Calculated properties

compound & symmetry & case & theory & remark & N(E) within ~0.4 eV of E$_F$ [states/eV per atom] \\
\hline
Nb$_2$S$_3$Se & P3m1 & neutral Se vacancy, 24-atom supercell & PBE+D3(BJ) & doubtful & 0.549 \\
CNTiZr & R3m & B incorporated on the C sublattice (next to 3 Ti and 3 Zr), on 1 of 8 sublattice sites & rev-vdW-DF2 & - & 0.334 \\
IrAl2 & P4/mmm & Sn substituting for Al, 1 in 16 & GGA-PBE & - & 0.337 \\
Pt & - & - & r²SCAN & doubtful & 1.493 \\